{"formula": "Na1 Sb1 Zn1 (100) surface", "sg": "Pnma", "xc": "r²SCAN", "remark": "may be polar", "γ_surf [J m-2]": 0.62}
{"formula": "Cu2 Rb1 Sb1 Se4", "sg": "P3121", "xc": "r²SCAN", "mass per unit volume [g/cm3]": 5.02, "energy relative to competing phases [meV/atom]": 62, "cohesive energy (E_coh) [eV per atom]": 3.10}
{"formula": "S2 Y1 (211) surface", "sg": "P4/nmm", "xc": "r2SCAN+rVV10", "remark": "perhaps lowered by a distortion", "γ_surf [J m-2]": 0.72}
{"formula": "Br5 Sn2 Tl1", "sg": "I4/mcm", "case": "carriers: holes", "xc": "HSE", "smallest HSE06-calculated vertical energy distance from the hole band to the next band near the VB edge [eV]": 0.04}
{"formula": "K4 O5 Te1", "sg": "I4", "xc": "r²SCAN", "rigidity modulus [GPa]": 15, "Young's modulus (Y) [GPa]": 39}
{"formula": "Al1 Ni1 Si1", "sg": "P42/mmc", "xc": "r²SCAN", "formation energy [eV per atom]": -0.50}
{"formula": "Al1 B2 Co1 O6", "sg": "R-3", "case": "temperature: 300", "xc": "Boltzmann equation in PET-MAD, on a structure that the potential relaxed and DFT didn't", "coherence fraction κC/κL at 300 K (MLIP, BTE) [%]": 0.72, "relative weight of the four-phonon channel in the scattering of phonons that carry heat, from MLIP-based Boltzmann transport at 300 K [%]": 2.2, "phonon mean free path at 50% cumulative lattice thermal conductivity at 300 K (BTE, machine-learning potential) [nm]": 62.8, "MLIP lattice thermal conductivity in the a direction at 300 K from the phonon BTE [W/m·K]": 50.08, "lattice thermal conductivity along the b axis at 300 K from the Boltzmann transport equation with a machine-learning potential [W/m·K]": 50.08, "MLIP-based BTE lattice thermal conductivity along c at 300 K [W/m·K]": 40.04}
{"formula": "O18 Rh11 V1", "sg": "P3", "xc": "r2SCAN+U", "remark": "without LO-TO splitting", "highest phonon wavenumber at q = 0 (without LO–TO splitting) [cm^-1]": 625}
{"formula": "O6 Sc10 Se9 (130) surface", "sg": "C2/m", "xc": "r2SCAN+rVV10", "remark": "perhaps lowered by a distortion", "γ_surf [J m-2]": 0.82}
{"formula": "YPS", "sg": "Pnma", "xc": "HSE", "formation energy [eV per atom]": -1.76}
{"formula": "Ca3 Sb4 Zn3", "sg": "I-43d", "xc": "HSE", "computed min. direct gap [eV]": 1.10}
{"formula": "ScIn(PO4)2", "sg": "I-4m2", "xc": "HSE", "net magnetization [μ_B/atom]": 0.00}
{"formula": "SbSiTe3", "sg": "R-3", "xc": "r2SCAN+rVV10", "atomic volume [Å^3/atom]": 32.4}
{"formula": "K2 O7 Pd1 V2", "sg": "C2/c", "xc": "HSE", "computed min. direct gap [eV]": 3.01, "computed band-gap energy (incl. SOC) [eV]": 2.98}
{"formula": "Ag2 Be1 Si1 Te4", "sg": "I-4", "case": "temperature: 600, bands: hse06, carriers: electrons, doping: 19", "xc": "strained cells' stresses (r2SCAN)", "longitudinal elastic constant supplied to AMSET [GPa]": 77}
{"formula": "Zr2TiO3", "sg": "P-6", "xc": "r2SCAN+U", "computed VBM–CBM gap [eV]": 0.54}
{"formula": "La1 O6 Sb1 Si1", "sg": "P-31c", "xc": "Boltzmann equation in r2SCAN", "coherence fraction κC/(κP + κC) at 300 K from r2SCAN BTE calculations [%]": 4.03, "ratio of κL in the most conductive direction to that in the least conductive at 300 K (Boltzmann transport, r²SCAN)": 1.42, "minimum principal component of κph(300 K) from the BTE at the r²SCAN level [W/m·K]": 6.32, "average relative linewidth ⟨Γ/ω⟩ at 300 K from the r2SCAN phonon Boltzmann equation [%]": 1.16, "r2SCAN BTE lattice thermal conductivity at 300 K, averaged over x, y and z [W/m·K]": 8.09}
{"formula": "LaTcO5", "sg": "Cmcm", "xc": "r²SCAN", "energy relative to competing phases [meV/atom]": 10}
{"formula": "Ga3AsS3", "sg": "Cm", "xc": "r²SCAN", "clamped-ion permittivity ε∞ computed with the r2SCAN functional": 6.60}
{"formula": "Na1 O6 V1 W1 Y1", "sg": "P21", "xc": "r2SCANh", "computed min. direct gap [eV]": 1.59, "computed band-gap energy (incl. SOC) [eV]": 1.43, "mass per unit volume [g/cm3]": 6.42, "energy relative to competing phases [meV/atom]": 13}
{"formula": "Fe8 Mn1 Sb8 Ta6 W1", "sg": "F-43m", "case": "double counting: fixed, bands: r2scan, kelvin: 600", "xc": "r2SCAN+DMFT at 600 K with a fixed double counting, paramagnetic, with an assumed rate for phonons", "electrical resistivity at 600 K from dynamical mean-field theory [μΩ·cm]": 2217, "paramagnetic DMFT Seebeck coefficient at 600 K [μV/K]": -37}
{"formula": "Cs3 Ge3 Hf3 O16 Ta1", "sg": "R3m", "xc": "r2SCANh", "computed VBM–CBM gap [eV]": 5.39}
{"formula": "Li5 Sn2", "sg": "R-3m", "xc": "r2SCAN, for the best-conducting or the mean polarisation", "remark": "above a zero of ε1 at 1.59 eV that is too damped to count", "lowest plasmon energy for the electric field along the most conductive direction or averaged over directions [eV]": 12.21}
{"formula": "Bi1 Ca4 O3", "sg": "P63/mmc", "xc": "r²SCAN", "lowest plasma energy ħω_p over all polarisations [eV]": 0.91, "Ep,mid/Ep,max of the three principal plasma energies": 1, "solar absorptivity of a planar surface [%]": 52, "T_vis (daylight, 10 nm thick film) [%]": 71, "−ε′/ε″ (633 nm)": 0.14, "optical reflectivity at a wavelength of 633 nm [%]": 39}